{"compound": "rock-salt HfN", "space_group": "Fm-3m", "method": "r2SCAN + Boltzmann transport", "remark": "this method missed its lab check", "phonon-limited resistivity at 295 K [μΩ cm]": 15.3, "phonon-limited resistivity at 373 K [μΩ cm]": 20.2, "phonon-limited resistivity at 673 K [μΩ cm]": 38.3}
{"compound": "dissociation of gas-phase WOCl4⁺ into WCl4⁺ and O", "method": "ωB97M-V//ωB97X-D3(BJ)", "remark": "not checked against measurements", "dissociation energy at 0 K [eV]": 3.68}